Simulation summary

[r2SCAN+U] tetragonal Cs4K3Fe2F11 (cesium potassium iron fluoride) (I4/mmm): largest atomic moment = 3.42 μB, magnetisation = 0.00 T, lead of parallel spins over the best other order = -35 meV per magnetic atom